First-principles data

We ran MACE-MPA-0 (machine-learned potential) on Mg2GeO4 (space group P-3m1) and found that its lowest optical phonon at the zone centre (negative if imaginary) is 122.0 cm⁻¹. When Fe2PtNi (space group Cmmm, no. 65) is calculated with DFT (PBE), the lowest optical phonon at the zone centre (negative if imaginary) is 110.2 cm⁻¹. We ran SevenNet-0 (machine-learned potential) on SnGe4Si7 (space group Cm) and found that its lowest optical phonon at the zone centre (negative if imaginary) is 66.87 cm⁻¹. When LiBeAs (space group P4/nmm, no. 129) is calculated with DFT (PBE), the lowest optical phonon at the zone centre (negative if imaginary) is 109.3 cm⁻¹, the mean electronic relative permittivity is 9.292 and the long-wavelength refractive index (mean over directions) is 3.048. We ran DFT (PBE) on Ga5Sb4Bi (space group I-4m2) (on the lattice of In5Sb4Bi) and found that its lowest optical phonon at the zone centre (negative if imaginary) is 34.88 cm⁻¹. We ran CHGNet 0.3.0 (machine-learned potential) on GeSi3 (space group P3m1, no. 156) and found that its lowest optical phonon at the zone centre (negative if imaginary) is 94.63 cm⁻¹. We ran DFT (PBEsol) on Mg2CdCaO4 (space group Cm, no. 8) and found that its lowest optical phonon at the zone centre (negative if imaginary) is 90.45 cm⁻¹. We ran PET-OMat-S (machine-learned potential) on VTe2 (space group P-3m1, no. 164) and found that its lowest optical phonon at the zone centre (negative if imaginary) is 100.2 cm⁻¹. When a sheet of AgBP2S6 (-1.5% biaxial strain in its plane) is calculated with DFT (PBE), the lowest optical phonon at the zone centre (negative if imaginary) is 43.31 cm⁻¹. When MnFe2Ni9 (space group P-3m1, no. 164) is calculated with DFT (PBEsol), the lowest optical phonon at the zone centre (negative if imaginary) is 132.9 cm⁻¹. When SrSi2 (space group R-3m, no. 166) (in the CaSi2 lattice) is calculated with DFT (PBEsol), the lowest optical phonon at the zone centre (negative if imaginary) is 155.5 cm⁻¹. We ran SevenNet-l3i5 (machine-learned potential) on TiYAl2O6 (space group P4/mmm, no. 123) and found that its lowest optical phonon at the zone centre (negative if imaginary) is -322.8 cm⁻¹. We ran PET-OMat-S (machine-learned potential) on ZrSiN2 (space group Pmmn, no. 59) and found that its lowest optical phonon at the zone centre (negative if imaginary) is -447.2 cm⁻¹. We ran DFT (r2SCAN) on MoNiSi (space group F-43m, no. 216) and found that its lowest optical phonon at the zone centre (negative if imaginary) is 254.4 cm⁻¹. When rock-salt RbH (space group Fm-3m) (+1.5% biaxial strain in the (001) plane) is calculated with PET-MAD-S 1.6 (machine-learned potential), the lowest optical phonon at the zone centre (negative if imaginary) is 401.3 cm⁻¹. We ran PET-OMAD-S (machine-learned potential) on Mg3SeTe2 (space group P3m1, no. 156) and found that its lowest optical phonon at the zone centre (negative if imaginary) is 31.02 cm⁻¹.